Calculated properties

compound, symmetry, case, method, remark, result
InSbSTe2, "Pm, no. 6", "freestanding sheet, N = 2 layers", HSE06+D3, -, calculated E_g^dir 0.780 eV
Pt4MgGa5, "Cm, no. 8", -, PBEsol, -, E_form -0.65 eV atom⁻¹
Ti2CoCu2, "I4/mmm, no. 139", -, r2SCAN, -, atomic volume 13.1 Å³ per atom
WSSe, "Pmma, no. 51", "freestanding sheet, 1-layer slab", r2SCAN, doubtful: it includes the strain energy of another functional's geometry, E_form -0.74 eV atom⁻¹